Computed values

Q: What does r2SCAN meta-GGA give for PdMg6 (I4/mmm)?
A: The calculated band-gap energy is 0.00 eV.

Q: What does HSE06 hybrid DFT give for VCdAgO4 (Fdd2)?
A: The HSE06 band gap is 3.06 eV.

Task: estimate the r2SCAN meta-GGA result for ZnKGe (P4/nmm).
Answer: mean atomic volume 25.2 Å^3/atom

Task: estimate the r²SCAN+rVV10 result for AgNdSb2 (P4/nmm).
Answer: mean atomic volume 25.4 Å^3/atom

Q: What does r2SCAN meta-GGA give for ZrAl3MgN5 (R3m)?
A: The magnetization M is 0.00 μ_B/atom.

Task: estimate the DFT (PBEsol) result for Th3C2Te (P-3m1) (wavelength: 633, thickness: 10).
Answer: CIE 1976 colour parameter b* -1, C* 4, planar-surface α_s 55 %, luminous transmittance in daylight (10 nm film) 34 %, width of the photon-energy interval showing hyperbolic behaviour 0.42 eV and 633 nm reflectivity contrast between light polarizations 1 points

Task: estimate the r²SCAN+rVV10 result for Bi4Li2Na2K (Cm).
Answer: theoretical density 5.79 g/cc, signed distance to the hull of all other phases (positive above) 75 meV per atom, E_coh per atom 2.24 eV/atom and D(E_F) 0.19 per eV per atom

Q: What does r²SCAN+rVV10 give for MgGa2ZrN4 (R3m)?
A: The formation energy per atom is -1.10 eV/atom.

Task: estimate the r²SCAN+rVV10 result for NaCu2P2 (I4/mmm).
Answer: magnetization M 0.00 μ_B/atom

Q: What does a learned potential give for PdCu2H2 (P-3m1) (pair: Cu Pd)?
A: The lowest energy to swap two atoms with a machine-learned force field (MLFF-optimized cells, not reoptimized by DFT) is -0.45 eV and the MLIP energy of the most stable alternative ordering relative to the crystal (smallest cells, or any cell if clearly below the crystal, relaxed with the MLIP but not DFT) is -40 meV per atom.

Task: estimate the r²SCAN, from the optical spectrum result for ordered Zr0.5Ti0.5N (R-3m).
Answer: Drude plasma frequency 7.48 eV

Task: estimate the r2SCAN meta-GGA result for parkerite (Bi2Ni3S2).
Answer: formation energy per atom -0.32 eV/atom